First-principles data

TaSnSe2 (P63/mmc) by r2SCAN -> ΔEf -0.68 eV atom⁻¹
NbCo4Pt (F-43m) by HSE06 (remark: doubtful: it includes the strain energy of another functional's geometry) -> ΔEf -0.23 eV atom⁻¹
V5CrRu4 (P4/mmm) by optB88-vdW -> ΔEf -0.26 eV atom⁻¹
Pb5Bi2OSe (P4/mmm) by PBEsol -> ΔEf -0.26 eV atom⁻¹
magnesium titanate (R-3), R-3 order with 62% unlike pairs by r2SCAN -> ΔEf -3.21 eV atom⁻¹; vs measured: MgTiO3 (geikielite, R-3): formation enthalpy -375.8 kcal/mol, or -3.259 eV/atom
RuNiPt6 (I4/mmm) by LDA (remark: doubtful: it includes the strain energy of another functional's geometry) -> ΔEf 0.03 eV atom⁻¹
Ti2InN (R3m) by revTPSS (remark: doubtful: it includes the strain energy of another functional's geometry) -> ΔEf -1.12 eV atom⁻¹
1T-niobium disulfide by LDA -> ΔEf -1.23 eV atom⁻¹; vs measured: NbS2 (phase not stated): formation enthalpy -356 kJ/mol (298.15 K)
Ti5WCu4 (P4/mmm) by r2SCAN (remark: doubtful: it includes the strain energy of another functional's geometry) -> ΔEf -0.06 eV atom⁻¹
V2FeC2 (Cmc21) by TPSS (remark: doubtful: it includes the strain energy of another functional's geometry) -> ΔEf -0.30 eV atom⁻¹
Pb2CdSeO6 (Fm-3m) by PBEsol -> ΔEf -0.90 eV atom⁻¹
Mg2Hg2SSe3 (P3m1) by r2SCAN -> ΔEf -0.85 eV atom⁻¹
Y3Co7Ni2 (R-3m) by BEEF-vdW (remark: doubtful: it includes the strain energy of another functional's geometry) -> ΔEf -0.19 eV atom⁻¹
CrSbS2 (C2/m) by r2SCAN -> ΔEf -0.70 eV atom⁻¹
NbSn2 (P6422) by PET-MAD-S 1.6 (machine-learned potential) -> ΔEf -0.09 eV atom⁻¹
As2Sb2Se3Te3 (Imm2) by PET-OMat-S (machine-learned potential) -> ΔEf 0.04 eV atom⁻¹
HfTaFe4 (P-3m1) by MACE-MPA-0 (machine-learned potential) -> ΔEf -0.26 eV atom⁻¹
Zr3O5 (C2/c) by r2SCAN -> ΔEf -3.38 eV atom⁻¹
C10H24N2O4 (C2/m) by rVV10 -> ΔEf -0.44 eV atom⁻¹
HgZn4S3Se2 (I-4m2) by PET-MAD-S 1.6 (machine-learned potential) -> ΔEf -0.81 eV atom⁻¹
CsKNa2Mg4Bi4 (I4mm) by r2SCAN -> ΔEf -0.55 eV atom⁻¹
Sr2SiPtO6 (I4/m) by N12 -> ΔEf -2.05 eV atom⁻¹
ThRhAs (P-42m) by r2SCAN -> ΔEf -0.76 eV atom⁻¹
Ti3MoRu2 (P4/mmm) by RPA@r2SCAN -> ΔEf -0.51 eV atom⁻¹
CuIn4MnSe8 (R3m) by r2SCAN -> ΔEf -0.65 eV atom⁻¹
PdNi6 (R-3m) by MACE-MPA-0 (machine-learned potential) -> ΔEf 0.06 eV atom⁻¹
InGa2AuP4 (P-42m) by HSE06 (remark: doubtful: it includes the strain energy of another functional's geometry) -> ΔEf -0.15 eV atom⁻¹
AlBSb2 (R3m) by PET-OMat-S (machine-learned potential) -> ΔEf 0.31 eV atom⁻¹
Pb2SnSiAs4 (I-4) by r2SCAN -> ΔEf 0.01 eV atom⁻¹
B4N3P (Amm2) by SCAN (remark: doubtful: it includes the strain energy of another functional's geometry) -> ΔEf -0.62 eV atom⁻¹
Ti3CrCN (Amm2) by r2SCAN (remark: doubtful: it includes the strain energy of another functional's geometry) -> ΔEf -0.91 eV atom⁻¹
WCuAl (Imma) by HSE06 (remark: doubtful: it includes the strain energy of another functional's geometry) -> ΔEf -0.06 eV atom⁻¹